Computed values

| Crystal | Method | Remark | n-type barrier height [eV] | p-type barrier height [eV] |
|---|---|---|---|---|
| orthorhombic AuSn4(001)/λ-LaBO3(011) stack | r2SCAN+rVV10 with HSE06 band edges | this method failed a lab check: a barrier's change between two metals on one substrate | 4.02 | 2.71 |